[DFT-HSE06] In₂AsP (I4̄2d, No. 122), P 2p3/2 XPS peak: binding energy EB (E_VBM = 0) = 127.87 eV
[DFT-r2SCAN] β-V₂Zn₂O₇ (C2/m, No. 12), Zn 2p XPS peak, reference: zinc, in space group 194: binding energy EB (E_VBM = 0) = 1019.49 eV, BE shift = -2.31 eV, ΔBE (initial-state contribution) = -4.20 eV, screening contribution to ΔEB = 1.88 eV